Calculated properties

zinc-blende CdTe (F-43m), Cl on Te's site, charge +1, atom: Te with 4 Cd at 2.80 to 2.87 Å, 4.6 Å from the defect by HSE06 ΔSCF on r2SCAN geometries (remark: such values missed their lab check, which had only other elements) → Te 3d binding energy shift with respect to the pristine bulk 0.31 eV